Simulation summary

Calculations on monoclinic Fe(AsF₃)₂(AsF₆)₂ in P2₁/c, monoclinic with r2SCAN+U+rVV10 yield an electrons per atom (filled shells, Fe 3d) of 6.1, a band centre from the valence band top (filled shells, Fe 3d) of -3.23 eV, an electrons per atom (filled shells, As 4s) of 1.1, a band centre from the valence band top (filled shells, As 4s) of -8.80 eV, an electrons per atom (filled shells, As 4p) of 1.1 and a band centre from the valence band top (filled shells, As 4p) of -6.26 eV.